Simulation summary

Compound	Space group	Functional	Calculated minimum direct band gap [eV]
Na₃AlAs₂	Ibam, #72	HSE	1.82
Ba2Hg2Te3F2	I-4m2	HSE	1.33